Task: estimate the r2SCAN on HSE06 geometries result for the H_i–Sr_Hf complex in HfZrO4 (space group Pc) (polar orthorhombic phase, Hf and Zr in alternate (001) planes, charge 0, spin 1/2, about C1 symmetry, nucleus: Zr with 7 O at 2.02 to 2.31 Å, 2.1 Å from the atom with the most spin) (remark: this charge is never the stable one).
Answer: quadrupolar coupling constant of ⁹¹Zr -19.9 MHz and atomic spin population (Voronoi partitioning) -0.012 electrons

Q: What does DD-PBE0 on HSE06 geometries give for an Ag_Zr center in monoclinic ZrO2 (space group P21/c) (charge -2, spin 1/2, about C1 symmetry, nucleus: Zr with 7 O at 1.97 to 2.28 Å, 3.84 Å from the atom with the most spin) (remark: not checked against measurements; the sign means little, as η is near 1)?
A: The quadrupolar coupling constant of ⁹¹Zr is 31.0 MHz.